{"formula": "tetragonal Li2MgAg", "sg": "P4/mmm", "case": "(1,1) superlattice", "xc": "DFT (PBEsol)", "K0 [GPa]": 36}
{"formula": "In2GaAlSb4", "sg": "Pm", "xc": "PET-OMat-S (machine-learned potential)", "volume [Å³/atom]": 33.3}
{"formula": "tetragonal AgCuNiIn", "sg": "P4/mmm", "case": "(1,1) superlattice", "xc": "DFT (PBEsol)", "N(E) within ~0.4 eV of EF [states/eV per atom]": 0.487}
{"formula": "BiSbSTe2", "case": "sheet, two layers, parallel, Te over Sb", "xc": "optB88-vdW", "remark": "doubtful", "CBM depth below vacuum [eV]": 4.45}
{"formula": "orthorhombic NbWMo6", "sg": "Pmmm", "case": "(1,1) superlattice", "xc": "r2SCAN meta-GGA", "ΔHf [eV/atom]": -0.05}
{"formula": "GeSSe", "case": "sheet, two layers, turned 180°, Se over Se", "xc": "PBE+D3(BJ)", "work function [eV]": 5.98}
{"formula": "BiSbTe3", "case": "sheet, two layers, turned 180°, Te over Te", "xc": "r2SCAN meta-GGA", "remark": "doubtful", "CBM depth below vacuum [eV]": 4.23}
{"formula": "CoPtNi", "sg": "P3m1", "xc": "PET-OMat-S (machine-learned potential)", "polycrystalline shear modulus in the Voigt-Reuss-Hill approximation [GPa]": 97.28, "isotropic Young's modulus in the Voigt–Reuss–Hill (VRH) scheme [GPa]": 252.5, "elastic stiffness c11 [GPa]": 376.3, "elastic stiffness c12 [GPa]": 149.6, "elastic stiffness c13 [GPa]": 115.6, "elastic stiffness c33 [GPa]": 360.5}
{"formula": "InGaAl2AsP2Sb", "sg": "Pm", "case": "1 + 1 superlattice", "xc": "DFT (PBEsol)", "volume [Å³/atom]": 24.2}
{"formula": "trigonal ZnCdHg2S4", "sg": "P3m1", "case": "(1,1) superlattice", "xc": "Stillinger-Weber (force field)", "K0 [GPa]": 76}
{"formula": "orthorhombic HfZrNb2N4", "sg": "Pmc21", "case": "(2,2) superlattice", "xc": "DFT (PBE)", "volume [Å³/atom]": 11.3}
{"formula": "gallium(II) selenide (GaSe)", "case": "sheet, double layer, 180° relative rotation, Se facing a hollow of the other layer", "xc": "PBE+D3(BJ)", "lattice constant a [angstrom]": 3.773, "mean nearest-neighbour distance [angstrom]": 2.461, "height difference Δz between the highest and lowest atoms [angstrom]": 12.71, "center-to-center interlayer distance [angstrom]": 7.904}
{"formula": "B2AsSb", "sg": "R3m", "xc": "revPBE", "remark": "doubtful: it includes the strain energy of another functional's geometry", "ΔHf [eV/atom]": 0.26}
{"formula": "chalcopyrite ZnGeP2", "sg": "I-42d", "xc": "HSE06 hybrid DFT", "calculated band gap Eg [eV]": 1.91, "experiment": "band gap = 2.2 eV (chalcopyrite, 0 K, direct)"}
{"formula": "InGaS2", "case": "sheet, bilayer, parallel stacking, S over Ga", "xc": "SCAN", "remark": "doubtful", "VBM depth below vacuum [eV]": 5.88}
{"formula": "hexagonal SrTl2", "sg": "P63/mmc", "xc": "DFT (PBEsol)", "calculated band gap Eg [eV]": 0.00}